Computed values

PBE run on Hg2SSe (R-3m) finished: density = 9.218 g/cm³, average nearest-neighbor distance = 2.829 Å, unit-cell edge length a = 4.019 Å, unit cell dimension c = 19.79 Å, mean bond length between the Hg site and its 6 nearest neighbours = 2.847 Å